First-principles data

crystal	method	result
B-on-Si defect in atomic layer 3 (site 4, next to 4 Si atoms) of the Si/amorphous Ti0.50Si0.50 junction, sample 14	r2SCAN (VASP, relaxed)	segregation energy relative to the bulk -0.498 eV; n-SBH change 0.295 eV; volume increase due to the dopant -10.2 Å3
B substituting for Si in atomic plane 1 of the interface between amorphous Ti0.33(Si,Ge)0.67 and Si0.5Ge0.5 (site 1, coordinated by 1 Ge and 3 Si, sample 3)	a tunnelling model on r2SCAN (VASP, relaxed)	log10(contact resistivity in ohm-cm²) -9.22
oxygen adlayer formed by exposing Rh(111) to 5 langmuirs of O2 at 300 K	BEEF-vdW (VASP)	differential O adsorption energy at the final coverage -1.69 eV; mean adsorption energy of oxygen -1.74 eV
oxygen on a monolayer of Re on W(110)	r2SCAN (our DFT code)	oxygen adsorption energy (θ = 1/4 ML) -3.59 eV; differential O adsorption energy from 1/4 to 1/2 ML -3.39 eV
P-on-Si defect in atomic layer 5 (site 1, next to 4 Si atoms) of the Si/amorphous Co0.50Si0.50 junction, sample 1	HSE06 (our DFT code, unrelaxed)	segregation energy relative to the bulk -0.608 eV; n-SBH change -1.10 eV
(20-21) ruthenium grain boundary decorated with O interstitials in voids 1 and 2 and a substitutional O atom on the compressed lattice site	PET-MAD (a learned potential)	grain boundary segregation energy per defect -1.60 eV; grain boundary energy per unit area -2.38 J m⁻²; excess free volume 0.999 Å
substitutional phosphorus impurity at the amorphous-Ti0.50Si0.50-on-Si contact (sample 7, atomic plane 1, Si site 3, first shell of 4 Ti and 2 Si)	r2SCAN (our DFT code, on VASP's structure)	segregation energy relative to the bulk -1.27 eV; n-SBH change -0.0569 eV
Σ27(552) grain boundary in Mo with its roomy atom taken out and S for its tight atom	PET-MAD (a learned potential, grain ang: 18, relaxed ang: 14)	grain boundary segregation energy per defect -1.62 eV; excess free volume 0.928 Å